Calculated properties

At the G0W0@ωB97X-D3(BJ)//ωB97X-D3(BJ) level, gaseous GeH3(OSiMe3) (name: (trimethylsiloxy)germane) shows an electron binding energy of occupied level 1, numbered downward from the highest with degenerate levels taken together of 10.3 eV, an electron binding energy of occupied level 2, numbered downward from the highest with degenerate levels taken together of 10.6 eV, an electron binding energy of occupied level 3, numbered downward from the highest with degenerate levels taken together of 11.8 eV, an electron binding energy of occupied level 4, numbered downward from the highest with degenerate levels taken together of 13.1 eV, an electron binding energy of occupied level 5, numbered downward from the highest with degenerate levels taken together of 13.2 eV and an electron binding energy of occupied level 6, numbered downward from the highest with degenerate levels taken together of 13.6 eV.
At the r2SCAN + Kubo-Greenwood on PBEsol geometries level, random substitution of aluminum by tin in Al (Fm-3m) (5.8 defects per 100 lattice sites, static lattice, directionally averaged) shows a ρ0 of 2.2 μΩ·cm and a specific residual resistivity of the defects ρ0/c of 0.38 μΩ cm per % of sites.